Calculated properties

According to mBEEF, a neutral cobalt-site vacancy (next to 6 Co, 1 Cu and 7 Ti) in rhombohedral Co4CuTi3 (space group R-3m) (32-atom cell, from the pure elements) (remark: doubtful: it includes the strain energy of another functional's geometry) has a formation energy E_f of 1.3 eV.
At the LDA level, a neutral Ge vacancy (next to 1 Ge and 3 Si) in SnGeSi4 (space group P3m1) (36-atom cell, from the pure elements) (remark: doubtful: it includes the strain energy of another functional's geometry) shows a formation energy E_f of 0.8 eV.
At the PET-OMat-S+D3(BJ) (machine-learned potential) level, a neutral arsenic-site vacancy (site 5 of 7) in monoclinic As7Ga2In6Sb (space group Cm) (48-atom cell, from the pure elements) shows a formation energy E_f of 2.0 eV.
At the HSE06 level, a neutral oxygen-site vacancy (site 2 of 2) in monoclinic AgO4Ru (space group C2/c) (24-atom cell, from the pure elements) (remark: doubtful: it includes the strain energy of another functional's geometry) shows a formation energy E_f of 1.0 eV.
According to r2SCAN, a neutral Al vacancy in Al2AsBi (space group I-42d) (32-atom cell, from the pure elements) has a formation energy E_f of 2.7 eV.
According to PET-OMAD-S (machine-learned potential), a neutral Au interstitial in Pd6AuSn12 (space group R-3) (38-atom cell, from the pure elements) has a formation energy E_f of -1.4 eV.
According to rev-vdW-DF2, a neutral native scandium interstitial in monoclinic Hf3ScTe8 (space group C2/m) (24-atom cell, from the pure elements) has a formation energy E_f of -2.3 eV.
According to r2SCAN, a neutral strontium-on-iridium antisite defect in double perovskite CeIrO6Sr2 (40-atom cell, from the pure elements) (remark: doubtful: it includes the strain energy of another functional's geometry) has a formation energy E_f of -2.3 eV.